low-cristobalite SiO2(101) (single-silanol coverage: 4.9 nm⁻²), gain peak (mostly the N-C stretch of CH3 bonded to N) in the infrared difference spectrum (after less before, reacting groups only, field normal to the surface, 20 cm-1 line width) of the step O-H* + Hf(NEtMe)4 → O-Hf(NEtMe)3* + HNEtMe, 1.6 nm² cell by r2SCAN+rVV10 (remark: such values missed their lab check in r2SCAN+rVV10; the product may have lower forms) → band position (harmonic approximation) 1151 cm^-1